A substitutional W impurity in Ge-I (at the measured lattice, charge -1, spin 1/2, about D2d symmetry, nucleus: W with 4 Ge at 2.44 to 2.45 Å, part of the defect and with the most spin) was studied in DD-PBE0 on HSE06 geometries (remark: transition-metal guests' couplings missed their lab check; the orbital term is left out, and may be large; the isotropic part lacks core polarization), where its ¹⁸³W anisotropic HFCC (A∥ − A_iso)/2 equals 18.1 MHz. Within transition-state theory with Eckart tunneling on ωB97M-V//ωB97X-D3(BJ), the gas-phase reaction TiI4 + CH3CH2OH → Ti(CH3CH2O)I3 + HI (remark: this method missed its lab check on rates) is found to have a log10 of the fraction of collisions leading to reaction at 100 °C (high-pressure limit) of -7.0, a log10 of the fraction of collisions leading to reaction at 200 °C (high-pressure limit) of -6.6, a log10 of the fraction of collisions leading to reaction at 300 °C (high-pressure limit) of -6.3 and a log10 of the fraction of collisions leading to reaction at 400 °C (high-pressure limit) of -6.1. The recoil ejection of Ti from the surface of initially bare TiN(100) with 11.2 O_N substitutions per nm² (momentum imparted along the outward normal to Ti lying 0.88 Å below the uppermost atom and held to the surface by 5 Ti-O bonds, 0.71 nm² surface cell at 0 K) was studied in r2SCAN (remark: not checked against measurements; the free atom's calculated spin isn't the real one's), where its single-point removal energy of neutral Ti with no geometry optimization equals 6.02 eV. Within r2SCAN, hydrogen volume diffusion in crystalline fcc gold (remark: this method missed its lab check) is found to have a substitutional H energy relative to the most stable H site there of 0.11 eV and an interstitial hydrogen energy relative to the most stable hydrogen state there of 0.00 eV. The removal of one surface atom as GaCl3(g) on HCl-covered GaAs(110) (2.2 HCl/nm², initially bare) (in-plane supercell area: 1.35 nm2) was studied in r²SCAN+rVV10 (remark: not checked against measurements; an upper bound), where its removal energy at the easiest site found, with any ligands taken from the surface equals 3.37 eV. Within HSE06, the complex formed by substitutional S on the O site and substitutional La on the Hf site in monoclinic HfO2 (charge 0, spin 1/2, on the O site with 3 Hf at a mean 2.08 Å, about C1 symmetry, nucleus: Hf with 6 O at 2.04 to 2.24 Å and 1 S at 2.45 Å, 2.45 Å from the atom with the most spin) (remark: this charge is never the stable one; the isotropic part lacks core polarization) is found to have a smallest-magnitude principal value of the ¹⁷⁷Hf hyperfine tensor of 2.50 MHz, a principal component of A(¹⁷⁷Hf) with the second-largest magnitude of 3.23 MHz and a largest-magnitude principal value of the ¹⁷⁷Hf hyperfine tensor of 10.8 MHz. Within r²SCAN on HSE06 geometries, Ni on Al's site in alpha-Al2O3 in R-3c (charge -1, spin 1, about C3 symmetry, nucleus: Al with 6 O at 1.81 to 1.99 Å, 3.21 Å from the atom with the most spin, mean of 3 alike) is found to have a ²⁷Al nuclear quadrupole coupling constant (NQCC) of -3.71 MHz and a N↑ − N↓ in the atom's Voronoi cell of 0.001 electrons. Within HSE06 ΔSCF on r²SCAN geometries, an O atom (neighbours Ga at 1.80 Å (which has 4 O), Zn at 1.89 Å (4 O), Zn at 1.95 Å (3 O); 2.41 Å from the defect) at an O vacancy holding one H (charge +1; as H on metal; the missing O was bonded to 1 In, 1 Ga and 1 Zn; nearest metals Ga at 2.1 Å, Zn at 2.1 Å, In at 2.7 Å, Ga at 2.7 Å and Zn at 3.1 Å) in amorphous In-Ga-Zn oxide (In:Ga:Zn = 1:4:1) (remark: not checked against measurements; a learned potential made the glass; without the cell's charged background, about 0.2 eV higher per unit of positive charge) is found to have a ΔBE(O 1s) relative to the O mean in the defect-free film of -0.48 eV. The complex formed by the Si vacancy and substitutional S on the C site in 4H-SiC (4H polytype, charge 0, spin 1, on the hexagonal site of C and the hexagonal site of Si, about Cs symmetry, nucleus: Si with 4 C at 1.83 to 1.90 Å, 1.83 Å from the atom with the most spin, mean of 2 alike) was studied in DD-PBE0 on HSE06 geometries (remark: the isotropic part lacks core polarization), where its A_iso(²⁹Si) equals 12.0 MHz and its anisotropic ²⁹Si hyperfine constant b (A∥ = a + 2b) equals -0.09 MHz. Within HISS, a vacancy of Si next to interstitial H in α-quartz SiO2 in P3221 (net spin 0 μB at charge -1 and 1 μB at charge -2) (remark: one charge is never the lowest (negative U); this method missed its lab check) is found to have a double acceptor level (-/2-) above E_v of 5.21 eV and a double acceptor level (-/2-) below E_c of 3.76 eV. Within HSE06, the complex formed by substitutional O on the N site and substitutional Hf on the Si site in β-Si3N4 in #176 (charge 0, spin 1/2, on the N site with 3 Si at a mean 1.73 Å, about Cs symmetry, nucleus: Si with 4 N at 1.68 to 1.76 Å, 2.95 Å from the atom with the most spin, mean of 2 alike) (remark: this charge is never the stable one) is found to have a N↑ − N↓ in the atom's Voronoi cell of 0.071 electrons, a PAW-sphere s spin population of the atom of 0.001 electrons, a spin-up minus spin-down p occupation in the atom's PAW sphere of 0.008 electrons and a d-projected spin magnetization within the atom's PAW sphere of 0.014 electrons. As on Ga's site near the interface of pseudomorphic In0.5Ga0.5As on InP(001) (2.3 Å into the In0.5Ga0.5As from interface 1, at a site bonded to 4 As) was studied in HSE06 (remark: one site in one model), where its net spin polarization N↑ − N↓ in charge state 0 equals 0.00 μ_B, its shortest bond distance from the As atom, to a neighboring As, charge state 0 equals 2.562 angstrom and its IAO charge on the arsenic atom (q = 0) equals 0.22 e.